Simulation summary

Compound, Space group, Functional, Volume [Å³ per atom]
TaCoS5, #63, r2SCAN+rVV10, 18.0